{"compound": "Ga₃B₂NAs₄", "space_group": "No. 160", "method": "r2SCAN meta-GGA", "remark": "doubtful: the result may have an error that comes from the set-up or the analysis", "average distance from the As site to its first coordination shell [Å]": 2.180}
{"compound": "Al₂GaBAs₄", "space_group": "No. 6", "method": "r2SCAN meta-GGA", "average distance from the As site to its first coordination shell [Å]": 2.323}
{"compound": "InB₃As₄", "space_group": "No. 8", "method": "r2SCAN meta-GGA", "average distance from the As site to its first coordination shell [Å]": 2.127}